formula & space group & case & method & remark & result & experiment \\
\hline
GaBiS$_{4}$ & Cmmm, no. 65 & - & DFT-r2SCAN & - & mass density 4.885 g/cm³; average nearest-neighbor distance 2.480 angstrom; unit-cell parameter a 8.368 angstrom; b-axis length 8.493 angstrom; unit cell dimension c 3.893 angstrom; average distance from the S site to its 3 nearest neighbors 2.558 angstrom & - \\
ordered Cd$_{0.2}$Mg$_{0.6}$Zn$_{0.2}$S$_{0.4}$Te$_{0.6}$ & Cm, no. 8 & -2.4% equibiaxial strain in (001) & DFT-PBEsol & doubtful & mean clamped-ion dielectric constant 6.244; zero-frequency electronic refractive index (directional average) 2.499 & - \\
Ti$_{2}$BN & Cmcm, no. 63 & [100]–[010] shear strain: +0.75% & DFT-HSE06 & - & calculated E$_{gap}$ 0.0 eV & - \\
AcSBr & P4/nmm, no. 129 & uniaxial strain ε = +2.4% along [001] & DFT-r2SCAN & - & unit-cell parameter a 5.102 angstrom; unit cell dimension c 7.515 angstrom; mass density 5.754 g/cm³; average nearest-neighbor distance 3.112 angstrom; minimum first-shell coordination distance d$_{min}$ of S 2.975 angstrom; longest S–X distance (X = first-shell neighbor) 2.975 angstrom & - \\
ordered Mg$_{1.5}$Zn$_{0.5}$SnO$_{4}$ & R$\bar{3}$m, no. 166 & - & DD-RSH-CAM+SOC & - & calculated minimum direct band gap 4.855 eV & - \\
SrZn$_{2}$Cl$_{4}$F$_{2}$ & C2/m, no. 12 & - & DFT-PBEsol & - & cell volume per atom 21 Å³/atom & - \\
Cs$_{2}$SeCl$_{4}$Br$_{2}$ & I4/mmm, no. 139 & - & DFT-PBEsol & without LO-TO splitting & ω$_{max}$(Γ) 262 1/cm & - \\
ordered Mg$_{0.5}$Hg$_{0.5}$S & R3m, no. 160 & - & PET-OMAD-S (machine-learned potential) & - & shear modulus (VRH average) 15.28 GPa; modulus of elasticity (Hill average) 42.08 GPa; single-crystal elastic constant C11 84.01 GPa; single-crystal elastic constant C12 48.48 GPa; single-crystal elastic constant C13 41.17 GPa; single-crystal elastic constant C33 82.95 GPa & - \\
Sr$_{2}$Pd & Fm$\bar{3}$m, no. 225 & - & DFT-r2SCAN & - & incompressibility 29 GPa & - \\
Sn$_{6}$SiC & P3m1, no. 156 & +1.5% equibiaxial strain in (0001) & DFT-HSE06 & - & density of electronic states g(E) within roughly 0.2 eV on either side of the Fermi level 0.180 states/eV per atom; ΔE vs. the undeformed cell 4.214 meV atom⁻¹; average in-plane normal stress (+ tensile, − compressive) 1.562 GPa & - \\
InGa$_{2}$BSb$_{3}$P & Cm, no. 8 & - & PET-OMAD-S (machine-learned potential) & without LO-TO splitting & ω$_{max}$(Γ) 572 1/cm & - \\
ordered Cs$_{0.5}$K$_{0.5}$H & R3m, no. 160 & - & RPA@r²SCAN & - & formation enthalpy -0.3 eV/atom & - \\
ordered CsBaAs$_{0.5}$Sb$_{0.5}$ & P4mm, no. 99 & 2 GPa & DFT-r2SCAN & - & static k value 12 & - \\
ZrSn2S3Se3 & P3m1 & -0.5% biaxial strain in the (0001) plane & r²SCAN+D3(BJ) & - & cell volume per atom 24 Å³/atom & - \\
Ta2CoRu5 & I4/mmm & - & DFT-HSE06 & - & formation enthalpy -0.1 eV/atom & - \\
KSc$_{2}$FeO$_{6}$ & R$\bar{3}$, no. 148 & - & DFT-r2SCAN & - & total magnetic moment per atom 0.3 Bohr magnetons per atom & - \\
Ca$_{2}$PbWO$_{6}$ & C2/m, no. 12 & - & OFR2 & - & hole eff. mass (directional harmonic avg.) 0.557 m0 & - \\
ordered Al$_{0.8}$Ga$_{0.2}$As & Imm2, no. 44 & - & AM05 & doubtful: it includes the strain energy of another functional's geometry & formation enthalpy -0.4 eV/atom & - \\
LiTi$_{2}$C & R3m, no. 160 & - & HSE12 & - & calculated E$_{gap}$ 0.0 eV & - \\
Ga2AlN3 & I-4m2 & +1.6% uniaxial strain along [110] & WC & - & ΔE vs. the undeformed cell 1.563 meV atom⁻¹; applied uniaxial stress (σ > 0 for tension) 2.848 GPa & - \\
MgAuZn$_{2}$Se$_{4}$ & I$\bar{4}$2m, no. 121 & -1.2% equibiaxial strain in (001) & DFT-r2SCAN & without LO-TO splitting & ω$_{max}$(Γ) 296 1/cm & - \\
CuS & F$\bar{4}$3m, no. 216 & - & DFT-HSE06 & doubtful: it relaxed to a cell whose proportions differ from the given one's by over 8% & density of electronic states g(E) within roughly 0.4 eV on either side of the Fermi level 0.618 states/eV per atom; highest phonon frequency at q = 0 for the cell used in the calculation 288.0 1/cm & - \\
LuNbO$_{4}$ & P2/c, no. 13 & - & DFT-r2SCAN & - & static k value 18 & LuNbO4 (C2/c): static permittivity 17.4 (ceramic, microwave frequency (GHz)) \\
AlN & R3m, no. 160 & uniaxial strain ε = -1.6% along [0001] & PBEsol+D3(BJ) & - & ΔE vs. the undeformed cell 3.222 meV atom⁻¹; applied uniaxial stress (σ > 0 for tension) -6.243 GPa & - \\
ordered PbS$_{0.75}$Se$_{0.25}$ & Pmmn, no. 59 & - & DFT (LDA) & - & hole eff. mass (directional harmonic avg.) 0.429 m0 & - \\
VCuNi & P$\bar{6}$m2, no. 187 & keeping the VPtNi lattice & DFT (LDA) & doubtful & largest atomic spin magnetic moment 0.000 μB & - \\
K4H3F & I4/mmm & at 6 GPa & WC & - & calculated minimum direct band gap 3.455 eV & - \\
Mg2HgO3 & P-6m2 & - & DFT-r2SCAN & - & cell volume per atom 14 Å³/atom & - \\
Zn$_{6}$TiO$_{8}$ & Fm$\bar{3}$m, no. 225 & uniaxial strain ε = -1.5% along [111] & DFT-PBEsol & - & ΔE vs. the undeformed cell 1.309 meV atom⁻¹; applied uniaxial stress (σ > 0 for tension) -2.707 GPa & - \\
BaWAs$_{3}$ & C2/m, no. 12 & - & DFT-r2SCAN & - & calculated E$_{gap}$ 0.0 eV & - \\
ordered Al$_{0.25}$Sc$_{0.25}$In$_{0.5}$N & Cm, no. 8 & - & DFT-PBEsol & - & cell volume per atom 11 Å³/atom & - \\
V$_{5}$WC$_{3}$ & P3m1, no. 156 & - & rMS-RPBEl & - & cell volume per atom 11 Å³/atom & - \\